At the ωB97M(2)//PBE0-D3(BJ) level, the gas-phase reaction AuMe(NMe3) → AuMe + NMe3 (remark: this method missed its lab check) shows a bond dissociation enthalpy, ΔH_298 of 144.6 kJ/mol.

At the HSE level, Al/Ta co-doped tetragonal Hf<sub>0.5</sub>Zr<sub>0.5</sub>O<sub>2</sub> (P42/nmc) with 3.12% Al and 3.12% Ta on the cation sites (0 GPa, Hf<sub>15</sub>Zr<sub>15</sub>AlTaO<sub>64</sub> quasirandom supercell, single configuration) (remark: the same calculation in r2SCAN+rVV10 missed its lab check; the tetragonal cell is distorted, and is tetragonal only on average; the cell is held, and may deform if free; functionals disagree widely) shows a one third of the trace of the static dielectric tensor at fixed strain of 37.4, a lowest principal clamped static permittivity ε^S of 18.4, an intermediate principal value of the clamped static dielectric tensor of 41.2 and a largest eigenvalue of the static dielectric tensor at fixed strain of 52.7.

According to HSE, the point defect Ti<sub>Si</sub> in c-Si has a r<sub>min</sub>(Ti–Si), charge state q = 0 of 2.46 Å and a displacement of Ti from the lattice site in charge state 0 of 0.22 Å.

At the CCSD(T)//ωB97X-D3(BJ) level, the VH⁺ + H + 2e⁻ channel in electron ionization of gaseous VH<sub>2</sub> (remark: not checked against measurements) shows an E<sub>th</sub> (thermochemical, 0 K) of 9.50 eV.

According to ωB97M-V/C-PCM//B3LYP-D4, hydrolysis of the Ga–O bond in the Ga<sub>2</sub>O<sub>3</sub> cluster model GaF<sub>2</sub>(H<sub>2</sub>O)-OGa(OH)<sub>2</sub>(H<sub>2</sub>O) by H2O in aqueous solution (microsolvated by 3 additional waters, hydrolysis in pure water) (remark: this method missed its lab check; the metal has fewer neighbors than in many solids, so may react far more easily than its film; the metal may hold too few waters; ωB97M-V's barriers on metals are below measured ones; forms with a further bridge, which can be much lower, were left out) has a Gibbs energy of activation at 25 °C taken as the largest increase from the reactants or any preceding minimum of 41.4 kJ/mol and a log10(k<sub>Eyring</sub>/s⁻¹) per bond at 25 °C in pure water of 5.5.

According to r2SCAN-D4/SMD//B3LYP-D4, Ta–O bond cleavage in TaO(OH)<sub>2</sub>-OTaO(OH)<sub>2</sub> (Ta<sub>2</sub>O<sub>5</sub> cluster model) by HF<sub>2</sub>⁻ and NH<sub>4</sub>⁺ in aqueous solution (microsolvated by 3 additional H2O, c(preassociated etchant) = 1 mol/L, entering ligand first adds to the metal center) (remark: this method missed its lab check; the change with temperature is unreliable; rough, as its top isn't a saddle; the metal has fewer neighbors than in many solids, so may react far more easily than its film; the metal may hold too few waters; ωB97M-V's barriers on metals are below measured ones; forms with a further bridge, which can be much lower, were left out) has a log10 of the reaction rate per bond in 1/s from the Eyring equation at 80 °C with the preassociated etchant complex at 1 M of 2.9.

According to HSE06 on r2SCAN geometries, an O atom (bonded to 2 Ga and 2 Zn; 3.69 Å from the defect) at an O vacancy holding two H (charge +2; as one H on metal and a hydroxyl; the missing O was bonded to 1 Ga and 3 Zn; nearest metals Ga at 1.9 Å, Zn at 1.9 Å, Zn at 2.1 Å, Zn at 2.8 Å and Zn at 3.3 Å) in amorphous ternary oxide containing gallium and zinc in a mole ratio of 1 to 2 (remark: such values missed their lab check; a learned potential made the glass) has a ¹⁷O NMR quadrupolar coupling parameter C_Q of 3.90 MHz.

According to rev-vdW-DF2, atomic O adsorbed on Al/Ni-terminated NiAl(110) precovered with 8.5 CO per nm² (surface cell area 0.94 nm²) (remark: the surface itself rearranges) has a total net Bader charge summed over the adsorbate atoms of -1.58 e, an adsorption-induced work function change of 0.03 eV and a highest-frequency harmonic mode of the adsorbate of 559 cm^-1.